1. Si(100)-(2×1), with one H on each dimer atom, etch step (*Ge)(*Si)(*SiH)SiF + HF(g) → (*Ge)(*SiH)SiF2 + *SiH (HF breaking the Si-Si back bond; Ge in place of one of the site's Si neighbours), 1.18 nm² cell: HSE06-D3(BJ)//r2SCAN+rVV10 (remark: r2SCAN+rVV10 missed its lab check on barriers) barrier height measured from the adsorbed state 1.71 eV, apparent activation barrier relative to the separated reactants 1.39 eV, reverse activation energy 2.06 eV
2. SiO2 (amorphous, Si-CH3 coverage 4.1 nm⁻²), etch step (*O)2Si(CH3)2 + HF(g) + H2O(g) → (*O)2SiF(CH3) + CH4(g) + H2O(g) (HF replacing CH3, with H2O as the proton's relay), fourfold-coordinated Si, initially 1.64/1.65 Å from its O neighbors and 1.84/1.85 Å from its C neighbors, 1.85 Å bond dissociates, 1.45 nm² simulation cell: r2SCAN+rVV10 (remark: this method missed its lab check on barriers; may include the release of crowding strain; one patch of a glass that a learned potential made; one site of one small amorphous model) barrier height ΔE‡ above the adsorbed pre-reaction complex 1.96 eV, transition state energy ETS referenced to the free reactants 0.92 eV, Ea,rev (from adsorbed products) 3.06 eV